First-principles data

V2Sn intermetallic (#139), (110) facet, 4.6 Å slab by HSE06 hybrid DFT (remark: doubtful: it includes the strain energy of another functional's geometry) => surface energy 1.46 J/m²
CsReF6 (R-3), (11-20) surface, 4.0 Å film by DFT (PBEsol) => surface energy 0.07 J/m²
Au6Cu intermetallic (#123), neutral carbon interstitial, supercell size: 28 atoms, chemical potential limit: Cu-rich by r²SCAN+D3(BJ) (remark: doubtful) => formation energy 3.62 eV
BaIrGa2 intermetallic (#194), zinc-for-gallium substitution, 1/16 substitution by r2SCAN meta-GGA => substitution energy 0.54 eV
La4SnAsS2 (#10), neutral hydrogen interstitial, supercell size: 32 atoms by r2SCAN meta-GGA => largest shift of a host atom 0.163 Å
V4Mo (R-3m), (0001) surface, 13.0 Å film by vdW-DF2 => density of states within about 0.2 eV of the Fermi level 1.516 states/eV per atom
Li12Cu3Se2Br13 (#1), dopants close together by CHGNet 0.3.0 (machine-learned potential) => interaction energy of the pair (negative for attraction) 0.846 eV
PtCu2Al (I-4m2), neutral Cu-on-Pt antisite, 32-atom cell, from the pure elements by PET-OMAD-S (machine-learned potential) => formation energy 1.23 eV
InAl2NAs2 (I-4m2), neutral N vacancy, 30-atom cell, from the pure elements by HSE06 hybrid DFT (remark: doubtful: it includes the strain energy of another functional's geometry) => formation energy 2.40 eV
2H-molybdenum(IV) telluride (#194), hafnium-for-molybdenum substitution, 1/8 substitution by DFT (PBEsol) (remark: doubtful: it includes the strain energy of another functional's geometry) => substitution energy -0.94 eV
Pd8Si2S (#2), neutral palladium antisite on the silicon site, 33-atom cell, chemical potentials of the pure elements by HSE06 hybrid DFT (remark: doubtful: it includes the strain energy of another functional's geometry) => formation energy 3.10 eV
barium silicide (#12), (010) facet, 4.2 Å slab by MS1 => work function 3.70 eV
MoSi2-type Ti2Pd (#139), vanadium-for-titanium substitution, with 25% vanadium by r2SCAN meta-GGA => density of states within about 0.4 eV of the Fermi level 0.960 states/eV per atom
Ge7SSe5Te (Cm), neutral H interstitial, 42-atom cell by DFT-LDA => calculated gap between filled and empty levels 0.000 eV
AlN (F-43m), Zr substituting for Al, 1 in 27 by DFT (PBEsol) (remark: doubtful) => net spin moment of the cell 0.333 μB, largest spin moment on one atom 0.020 μB
HfZrTi2C2N2 (#12) by PET-OMat-S (machine-learned potential) => transverse speed of sound in a polycrystal 4.557 km/s, elastic Debye temperature 671.4 K
Hf2Cu2Ga intermetallic (#127), neutral native copper interstitial, supercell size: 30 atoms by r²SCAN+SOC => density of states within about 0.4 eV of the Fermi level 0.533 states/eV per atom
MgB4 (Pnma), Zn substituting for B (5-fold site), 1 in 32 by r2SCAN meta-GGA => lattice constant a 5.542 Å, lattice constant b 4.476 Å, lattice constant c 7.427 Å, mean distance from the doped site to its 5 nearest neighbours 2.026 Å, change in volume per atom 3.666 %
NbW (Cmmm), (010) surface, 9.1 Å film by rMS-RPBEl => density of states within about 0.2 eV of the Fermi level 0.832 states/eV per atom
La5PSb4 (I4/mmm) by HSEsol => calculated band gap 0.00 eV
titanium palladium antimonide Ti10PdSb5 (#5), neutral palladium antisite on the titanium site (6-fold site), supercell size: 32 atoms by r2SCAN meta-GGA => density of states within about 0.4 eV of the Fermi level 0.908 states/eV per atom
ScMnFe4 intermetallic (#216) by DFT (PBEsol) => bulk modulus 174 GPa
V3WCr intermetallic (#12) by PET-OMat-S (machine-learned potential) (remark: without LO-TO splitting) => highest zone-center phonon frequency 289 cm⁻¹
Cr3Ru intermetallic (#123), (110) facet, 4.0 Å slab by r2SCAN meta-GGA (remark: doubtful) => net magnetic moment 0.48 μB per atom